Calculated properties

HfLiPtTl (F$\bar{4}$3m)
functional: r2SCAN
density: 14.09 g/cm³
mean distance to the nearest neighbour: 2.819 Å
lattice constant a: 6.509 Å
mean distance from the Tl site to its 8 nearest neighbours: 2.819 Å

In2Ga2AlAs5 (Imm2)
functional: r2SCAN
density: 5.136 g/cm³
mean distance to the nearest neighbour: 2.491 Å
lattice constant a: 4.127 Å
lattice constant b: 20.64 Å
lattice constant c: 5.849 Å
mean distance from the As site to its 4 nearest neighbours: 2.532 Å